DFT results

## Bi2CdCaK2 (space group P-4m2)
PET-OMat-S (machine-learned potential) results
wavenumber of the lowest-lying optical phonon at the Brillouin zone centre (negative if imaginary): 48.87 1/cm
mean phonon thermal conductivity κph at a temperature of 300 K: 0.850 W/m·K
κL perpendicular to c at 300 K: 1.036 W/m·K
c-axis κ_lat at 300 K: 0.478 W/m·K
mean phonon thermal conductivity κph at 300 K, excluding phonon-isotope scattering: 0.853 W/m·K

## Sc7Ti (space group P-6m2)
PET-OMAD-S (machine-learned potential) results
V/N: 23 A^3/atom